Ni1 Pt3 Si8 [Pm-3m] by WC => optical reflectivity at a wavelength of 589 nm 43.71 %, refractive index n (λ = 193 nm) 2.171, extinction coefficient at 193 nm 2.255
C1 W2 [P-31m], -2% isotropic strain within the (11-20) plane by r2SCAN => optical reflectivity at a wavelength of 589 nm 51.60 %, refractive index n (λ = 589 nm) 3.377, extinction coefficient at 589 nm 2.958, refractive index n (λ = 193 nm) 2.170, extinction coefficient at 193 nm 2.261
Mo1 Nb5 Si2 [P-4m2] by r2SCAN => optical reflectivity at a wavelength of 589 nm 56.27 %, refractive index n (λ = 589 nm) 3.823, extinction coefficient at 589 nm 3.421, refractive index n (λ = 193 nm) 1.755, extinction coefficient at 193 nm 2.453
FeNi2Al3 [P4/mmm] by PBEsol => optical reflectivity at a wavelength of 589 nm 50.07 %, refractive index n (λ = 589 nm) 2.383, extinction coefficient at 589 nm 2.765, refractive index n (λ = 193 nm) 2.017, extinction coefficient at 193 nm 2.406
Mg2In3MnS8 [R-3m] by PBEsol => optical reflectivity at a wavelength of 589 nm 24.19 %, refractive index n (λ = 589 nm) 2.819, extinction coefficient at 589 nm 0.537, refractive index n (λ = 193 nm) 2.095, extinction coefficient at 193 nm 1.900
TiSnPtSe6 [P3m1] by r2SCAN+rVV10 => optical reflectivity at a wavelength of 589 nm 44.34 %, refractive index n (λ = 589 nm) 3.737, extinction coefficient at 589 nm 2.101, refractive index n (λ = 193 nm) 2.299, extinction coefficient at 193 nm 2.063
Al2 Au2 Ba1 [C2/m], at 0.5 GPa by PBEsol => optical reflectivity at a wavelength of 589 nm 67.06 %, refractive index n (λ = 589 nm) 1.589, extinction coefficient at 589 nm 3.549, refractive index n (λ = 193 nm) 0.903, extinction coefficient at 193 nm 1.793
Nb3 Pb2 Ti3 [R32] by MS0 => optical reflectivity at a wavelength of 589 nm 56.74 %, refractive index n (λ = 589 nm) 3.172, extinction coefficient at 589 nm 3.453, refractive index n (λ = 193 nm) 1.873, extinction coefficient at 193 nm 2.384
Ga1 Mg1 Ni1 O4 [Imma] by PBEsol => optical reflectivity at a wavelength of 589 nm 20.01 %, refractive index n (λ = 589 nm) 2.252, extinction coefficient at 589 nm 0.828, refractive index n (λ = 193 nm) 1.376, extinction coefficient at 193 nm 0.624
O6 Sc1 Ti1 Y2 [R-3] by r2SCAN => optical reflectivity at a wavelength of 589 nm 15.38 %, refractive index n (λ = 589 nm) 2.175, extinction coefficient at 589 nm 0.447, refractive index n (λ = 193 nm) 2.576, extinction coefficient at 193 nm 1.042
Cu2 Mg1 Pd3 [P-3m1], under biaxial strain of +4.5% in the (10-10) plane, other dimensions fixed by PBEsol => optical reflectivity at a wavelength of 589 nm 61.35 %, refractive index n (λ = 589 nm) 2.157, extinction coefficient at 589 nm 3.515, refractive index n (λ = 193 nm) 1.103, extinction coefficient at 193 nm 1.288
Ta2MoS4Se2 [P-6m2], -1.5% biaxial strain in the (0001) plane by r2SCAN+rVV10 => optical reflectivity at a wavelength of 589 nm 30.38 %, refractive index n (λ = 589 nm) 3.379, extinction coefficient at 589 nm 0.490, refractive index n (λ = 193 nm) 2.089, extinction coefficient at 193 nm 2.070
ScPd2Pb [Fm-3m] by AM05 => optical reflectivity at a wavelength of 589 nm 41.69 %, refractive index n (λ = 589 nm) 2.267, extinction coefficient at 589 nm 2.209, refractive index n (λ = 193 nm) 1.155, extinction coefficient at 193 nm 2.288
stannite Cu2CdSnSe4 by PBEsol => optical reflectivity at a wavelength of 589 nm 28.14 %, refractive index n (λ = 589 nm) 3.013, extinction coefficient at 589 nm 0.817, refractive index n (λ = 193 nm) 1.794, extinction coefficient at 193 nm 2.107
ordered Cd0.25Zn0.75Pt [I4/mmm] by r2SCAN => optical reflectivity at a wavelength of 589 nm 55.65 %, refractive index n (λ = 589 nm) 2.327, extinction coefficient at 589 nm 3.149, refractive index n (λ = 193 nm) 1.601, extinction coefficient at 193 nm 1.812
Ir2 Mg1 Ta1 [P4/mmm] by optPBE-vdW => optical reflectivity at a wavelength of 589 nm 52.73 %, refractive index n (λ = 589 nm) 4.373, extinction coefficient at 589 nm 2.852, refractive index n (λ = 193 nm) 1.483, extinction coefficient at 193 nm 2.436
Co4 Ta1 Ti5 [P4/mmm] by r2SCAN (remark: doubtful: the cells may be in different spin or electronic states, so their differences needn't come from the stated change) => optical reflectivity at a wavelength of 589 nm 49.69 %, refractive index n (λ = 589 nm) 3.739, extinction coefficient at 589 nm 2.696, refractive index n (λ = 193 nm) 0.784, extinction coefficient at 193 nm 2.343
C6 Si3 Ti2 V1 [P3m1], uniaxial strain ∥ [11-20]: -1% by PBEsol => optical reflectivity at a wavelength of 589 nm 42.25 %, refractive index n (λ = 589 nm) 4.175, extinction coefficient at 589 nm 1.462, refractive index n (λ = 193 nm) 1.942, extinction coefficient at 193 nm 1.664
GeSnTe2 [P4/mmm], +3% shear strain between [001] and [110] by HLE17 => optical reflectivity at a wavelength of 589 nm 68.73 %, refractive index n (λ = 589 nm) 4.001, extinction coefficient at 589 nm 5.116, refractive index n (λ = 193 nm) 1.448, extinction coefficient at 193 nm 0.858
Ba2AgAl2O6 [C2/m] by r2SCAN => optical reflectivity at a wavelength of 589 nm 10.84 %, refractive index n (λ = 589 nm) 1.977, extinction coefficient at 589 nm 0.082, refractive index n (λ = 193 nm) 2.058, extinction coefficient at 193 nm 0.537
Bi2 Ni1 O6 [Pnnm] by PBEsol => optical reflectivity at a wavelength of 589 nm 28.51 %, refractive index n (λ = 589 nm) 2.668, extinction coefficient at 589 nm 1.214, refractive index n (λ = 193 nm) 1.759, extinction coefficient at 193 nm 1.115
Cr1 Mn8 W3 [P3m1] by r2SCAN => optical reflectivity at a wavelength of 589 nm 62.92 %, refractive index n (λ = 589 nm) 3.191, extinction coefficient at 589 nm 4.106, refractive index n (λ = 193 nm) 1.016, extinction coefficient at 193 nm 2.688
Fe4 In1 Ti3 [P4/mmm] by PBEsol => optical reflectivity at a wavelength of 589 nm 58.89 %, refractive index n (λ = 589 nm) 4.284, extinction coefficient at 589 nm 3.710, refractive index n (λ = 193 nm) 1.110, extinction coefficient at 193 nm 2.284
O3 Pb1 Rh1 [P63/mmc] by r2SCAN => optical reflectivity at a wavelength of 589 nm 23.50 %, refractive index n (λ = 589 nm) 2.649, extinction coefficient at 589 nm 0.732, extinction coefficient at 193 nm 2.232
CoFeBi2O8 [Cmmm], at 3 GPa by PBEsol (remark: doubtful: two programs disagree under PBEsol) => optical reflectivity at a wavelength of 589 nm 39.50 %, extinction coefficient at 589 nm 2.021
Ge3Si3C4 [Imm2], +1.5% shear strain between [010] and [100] by r2SCAN+D3(BJ) => optical reflectivity at a wavelength of 589 nm 18.48 %, refractive index n (λ = 589 nm) 2.443, extinction coefficient at 589 nm 0.365, refractive index n (λ = 193 nm) 2.916, extinction coefficient at 193 nm 2.639
1T-PdSe2, ε = +2% along [1-100], all other strain components zero by PBEsol => optical reflectivity at a wavelength of 589 nm 74.17 %, refractive index n (λ = 589 nm) 2.236, extinction coefficient at 589 nm 4.914, refractive index n (λ = 193 nm) 1.679, extinction coefficient at 193 nm 1.059
tetragonal perovskite SrSnO3, uniaxial strain ∥ [110]: -3.6% by HSE06+BSE => optical reflectivity at a wavelength of 589 nm 11.51 %, refractive index n (λ = 589 nm) 2.027
S3 Zr2 [C2/m], uniaxial strain ∥ [100]: -0.75% by r2SCAN => optical reflectivity at a wavelength of 589 nm 32.46 %, refractive index n (λ = 589 nm) 1.405, extinction coefficient at 589 nm 1.593, refractive index n (λ = 193 nm) 2.276, extinction coefficient at 193 nm 1.705
Au1 Ni1 Sn4 [P4/mmm], constrained to the NiAuIn4 lattice by r2SCAN => optical reflectivity at a wavelength of 589 nm 69.77 %, refractive index n (λ = 589 nm) 2.933, extinction coefficient at 589 nm 4.832, refractive index n (λ = 193 nm) 1.026, extinction coefficient at 193 nm 2.101
Ga1 S3 Sb3 Te3 [Pm], uniaxial strain ∥ [010]: -1.5% by MS-B86bl => optical reflectivity at a wavelength of 589 nm 54.65 %, refractive index n (λ = 589 nm) 4.533, refractive index n (λ = 193 nm) 1.259, extinction coefficient at 193 nm 1.764
Hf1 Pt2 S10 Ta2 [C2/m] by MS1 => optical reflectivity at a wavelength of 589 nm 33.94 %, refractive index n (λ = 589 nm) 2.873, extinction coefficient at 589 nm 1.548, refractive index n (λ = 193 nm) 2.142, extinction coefficient at 193 nm 1.457